With DFT-PBEsol, we obtain for cubic Zn3O4 (Fd-3m, #227) (+1.2% biaxial strain in the (111) plane) a D(E) averaged from about 0.4 eV below to about 0.4 eV above E_F of 0.820 states/eV per atom, a total energy per atom referenced to zero strain of 2.218 meV atom⁻¹ and an avg. in-plane stress (+ = tension) of 2.945 GPa.

Calculations on orthorhombic Ni2CoMn (Pmmm, #47) with AM05 yield a D(E) averaged from about 0.4 eV below to about 0.4 eV above E_F of 1.291 states/eV per atom and a maximum local spin moment of 2.826 Bohr magnetons.

Calculations on monoclinic MoCrN2 (Cm, #8) (+2.4% biaxial strain in the (100) plane) with SCAN (remark: doubtful: the cells may differ in a second way, such as a distortion that only some of them made, so their differences needn't come from the stated change) yield a D(E) averaged from about 0.4 eV below to about 0.4 eV above E_F of 0.508 states/eV per atom.

With DFT (LDA), we obtain for orthorhombic Ga6Fe6Hf (Immm, #71) (-1.5% biaxial strain in the (001) plane) a D(E) averaged from about 0.4 eV below to about 0.4 eV above E_F of 0.698 states/eV per atom, a spin polarization near the Fermi level of -28.00 %, a maximum local spin moment of 1.545 Bohr magnetons, a total energy per atom referenced to zero strain of 6.907 meV atom⁻¹ and an avg. in-plane stress (+ = tension) of -5.767 GPa.

Calculations on In3Al3P3Sb2As (P1) with PBE+D4 yield a D(E) averaged from about 0.4 eV below to about 0.4 eV above E_F of 0.033 states/eV per atom.

Calculations on trigonal PbSi2C2Sn (P3m1, #156) (-1.2% uniaxial strain along [0001]) with rev-vdW-DF2 (remark: doubtful) yield a D(E) averaged from about 0.4 eV below to about 0.4 eV above E_F of 0.257 states/eV per atom and a total energy per atom referenced to zero strain of 0.703 meV atom⁻¹.

Calculations on tetragonal thallium monoselenide (TlSe) (I4/mcm, #140) with PW91 (remark: doubtful) yield a D(E) averaged from about 0.4 eV below to about 0.4 eV above E_F of 0.250 states/eV per atom.

With DFT-r2SCAN, we obtain for Au3CuSn4 (Pmma) (+1% uniaxial strain along [001]) a D(E) averaged from about 0.4 eV below to about 0.4 eV above E_F of 0.344 states/eV per atom.

Calculations on trigonal NbZrSe4 (P-3m1, #164) with DFT-PBE yield a D(E) averaged from about 0.4 eV below to about 0.4 eV above E_F of 0.402 states/eV per atom.

Calculations on trigonal ordered PbGe2.5Si2.5 (P3m1, #156) (+0.8% biaxial strain in the (0001) plane) with DFT-PBE yield a D(E) averaged from about 0.4 eV below to about 0.4 eV above E_F of 0.101 states/eV per atom.

With DFT-PBEsol, we obtain for orthorhombic NiCo2RuSi8 (Cmmm, #65) (at 2.5 GPa) a D(E) averaged from about 0.4 eV below to about 0.4 eV above E_F of 0.320 states/eV per atom.

With DFT-r2SCAN, we obtain for tetragonal Al8Mn4Zr (I4/mmm, #139) (at 6 GPa) a D(E) averaged from about 0.4 eV below to about 0.4 eV above E_F of 0.501 states/eV per atom.

Calculations on trigonal PbGeSi (P3m1, #156) with RPBE yield a D(E) averaged from about 0.4 eV below to about 0.4 eV above E_F of 0.208 states/eV per atom.

Calculations on TiReS2Se2 (Pm) (+2% biaxial strain in the (001) plane) with DFT (LDA) yield a D(E) averaged from about 0.4 eV below to about 0.4 eV above E_F of 0.529 states/eV per atom.

With DFT-PBE, we obtain for trigonal NbZrHfN3 (P3m1, #156) (+3.6% biaxial strain in the (10-10) plane, other dimensions held) a D(E) averaged from about 0.4 eV below to about 0.4 eV above E_F of 0.420 states/eV per atom, a total energy per atom referenced to zero strain of 53.01 meV atom⁻¹ and an avg. in-plane stress (+ = tension) of 18.73 GPa.

With DFT-PBEsol, we obtain for orthorhombic NiTi2Si3 (C222, #21) a D(E) averaged from about 0.4 eV below to about 0.4 eV above E_F of 0.773 states/eV per atom.

With MS2, we obtain for CsCl-type ZnTi a D(E) averaged from about 0.4 eV below to about 0.4 eV above E_F of 0.685 states/eV per atom.

With DFT-r2SCAN, we obtain for orthorhombic VNbTi2O8 (Cmm2, #35) (at 12 GPa) a D(E) averaged from about 0.4 eV below to about 0.4 eV above E_F of 0.263 states/eV per atom, a spin polarization near the Fermi level of 72.28 % and a maximum local spin moment of 1.562 Bohr magnetons.

Calculations on tetragonal BiBa4Sb (I4mm, #107) with DFT-PBEsol yield a D(E) averaged from about 0.4 eV below to about 0.4 eV above E_F of 0.555 states/eV per atom.

With DFT-PBE, we obtain for hexagonal Al3Nb3C5 (P63/mmc, #194) a D(E) averaged from about 0.4 eV below to about 0.4 eV above E_F of 0.295 states/eV per atom.

Calculations on hexagonal NbTa2N3 (P-62m, #189) (-1.5% biaxial strain in the (0001) plane) with DFT-PBEsol yield a D(E) averaged from about 0.4 eV below to about 0.4 eV above E_F of 0.074 states/eV per atom, a total energy per atom referenced to zero strain of 12.56 meV atom⁻¹ and an avg. in-plane stress (+ = tension) of -13.01 GPa.

Calculations on monoclinic SnSClI (Cm, #8) (on the lattice of SnSeClI) with PBE+D3(BJ) yield a D(E) averaged from about 0.4 eV below to about 0.4 eV above E_F of 0.215 states/eV per atom.

With DFT-PBE, we obtain for hexagonal HfW3S8 (P-6m2, #187) (-3% biaxial strain in the (0001) plane) a D(E) averaged from about 0.4 eV below to about 0.4 eV above E_F of 0.123 states/eV per atom.

Calculations on CaZrCo5Ni5 (Cmm2) with DFT-PBE yield a D(E) averaged from about 0.4 eV below to about 0.4 eV above E_F of 1.225 states/eV per atom, a spin polarization near the Fermi level of -51.33 % and a maximum local spin moment of 1.456 Bohr magnetons.

With DFT-PBEsol, we obtain for hexagonal V2STe2 (P-6m2, #187) (spins alternating (0001) planes) a D(E) averaged from about 0.4 eV below to about 0.4 eV above E_F of 0.655 states/eV per atom, a spin polarization near the Fermi level of -28.47 %, a maximum local spin moment of 1.005 Bohr magnetons and an energy relative to the ferromagnetically initialized configuration of 0.01 meV per V atom.

Calculations on monoclinic TaZrHf2Se8 (P2/m, #10) with PBE+D3(BJ) (remark: doubtful) yield a D(E) averaged from about 0.4 eV below to about 0.4 eV above E_F of 0.272 states/eV per atom.

With DFT (LDA), we obtain for hexagonal LiNa5Te6 (P-62m, #189) a D(E) averaged from about 0.4 eV below to about 0.4 eV above E_F of 0.366 states/eV per atom.

Calculations on HfZr2NbO8 (Pmm2) (+3.6% biaxial strain in the (001) plane, other dimensions held) with DFT-PBE (remark: doubtful: the average over energy may be far from the value at the Fermi level itself, and can even change the other way) yield a D(E) averaged from about 0.4 eV below to about 0.4 eV above E_F of 0.253 states/eV per atom.

Calculations on monoclinic Zr2HfCo6Si6 (C2/m, #12) with DFT-r2SCAN yield a D(E) averaged from about 0.4 eV below to about 0.4 eV above E_F of 0.491 states/eV per atom.

Calculations on tetragonal Pt9FeMn2 (P4/mmm, #123) with r2SCAN+rVV10 yield a D(E) averaged from about 0.4 eV below to about 0.4 eV above E_F of 0.623 states/eV per atom, a spin polarization near the Fermi level of 6.53 % and a maximum local spin moment of 4.063 Bohr magnetons.

With rev-vdW-DF2, we obtain for trigonal ReTaSe4 (P-3m1, #164) (at 6 GPa) a D(E) averaged from about 0.4 eV below to about 0.4 eV above E_F of 0.729 states/eV per atom.

Calculations on tetragonal MoRe2O9 (P4/mmm, #123) (-2% uniaxial strain along [110]) with DFT-PBE yield a D(E) averaged from about 0.4 eV below to about 0.4 eV above E_F of 0.173 states/eV per atom, a total energy per atom referenced to zero strain of 3.949 meV atom⁻¹ and a stress along the uniaxial loading direction (positive for tension) of -4.410 GPa.